Calculated properties

compound, space group, case, theory, remark, ionization energy [eV], experiment
GeSiO4, P21/c, "(0 1 0) facet, 6.6-Å-thick slab", HSE06@PBE, -, 9.9, -
InGaS2, R3m, "sheet, 2 layers", HSE06@PBE, doubtful, 6.8, -
HgCdSTe, R3m, "(11-20) facet, 4.4-Å-thick slab", PBEsol, -, 5.5, -
hexagonal trisodium bismuthide, P63/mmc, "(0001) facet, 4.8-Å-thick slab", r2SCAN, -, 2.8, -
SnSSe, P3m1, "sheet, 2 layers", BLYP+D3, -, 6.2, -
Ga2AsSb, P3m1, "(11-20) facet, 8.4-Å-thick slab", optB86b-vdW, -, 5.1, -
PbMgSSe, R3m, "(11-20) facet, 4.0-Å-thick slab", PBE, -, 5.3, -
GaIn2P3, P3m1, "(11-20) facet, 4.1-Å-thick slab", HSE06@PBE, -, 5.9, -
Bi2Te3 (dibismuth tritelluride), R-3m, "nanosheet, 1 ML", r²SCAN+D3(BJ), -, 5.6, Bi2Te3 (R-3m): ionisation energy 5.3 eV (photoemission threshold)
CdBeSeTe, P3m1, "(11-20) surface, 10.4 Å film", PBE+D3(BJ), -, 5.5, -
ScAlO3 (scandium orthoaluminate), R3c, "(11-20) facet, 10.2-Å-thick slab", PBE, -, 6.7, -
beta-Ge3N4, P63/m, "(0001) surface, 7.8 Å film", HSE06, -, 6.8, -
AlCl3 (aluminium trichloride), C2/m, "nanosheet, 1 ML", HSE06, "doubtful: the step to a band edge, which was taken from another method's bands, may not hold here", 8.9, -
GeSSe, P3m1, "nanosheet, 1 ML", HSE06, doubtful, 6.4, -
Sn2S3Se, C2/m, "sheet, 2 layers", HSE06@PBE, -, 6.6, -
GeSc2Se2Te2, Imm2, "(010) surface, 5.7 Å film", PBE, -, 4.9, -